Sr₂SeH₂ in No. 139
functional: PBEsol
remark: without LO-TO splitting
ω_max(Γ): 930 cm⁻¹

ordered Hg₀.₇₅Zn₀.₂₅Te in No. 6
functional: HISS
calculated band gap: 0.76 eV